Calculated properties

We ran HSE06 + SOC on free holes in wurtz-kesterite Ag2CdSnS4 and found that its (PF/τ)_max (300 K) is 10 ×10¹⁰ W/(m K² s), its (PF/τ)_max (600 K) is 27 ×10¹⁰ W/(m K² s) and its (PF/τ)_max (900 K) is 38 ×10¹⁰ W/(m K² s).

When holes in GaAl2As3 (space group Cc) is calculated with HSE06 + SOC, the maximum PF/τ at room temperature with a Seebeck coefficient of at least 100 μV/K in magnitude is 8.3 ×10¹⁰ W/(m K² s) and the maximum PF/τ at 600 K with a Seebeck coefficient of at least 100 μV/K in magnitude is 31 ×10¹⁰ W/(m K² s).

When negative charge carriers (e⁻) in Ca2LaTaN4 (space group Pmn2_1) is calculated with HSE06 + SOC, the maximum PF/τ at 600 K with a Seebeck coefficient of at least 100 μV/K in magnitude is 16 ×10¹⁰ W/(m K² s).

When free holes in RbInTe2 (space group I4/mcm) is calculated with HSE06 + SOC, the maximum PF/τ at room temperature with a Seebeck coefficient of at least 100 μV/K in magnitude is 7.6 ×10¹⁰ W/(m K² s).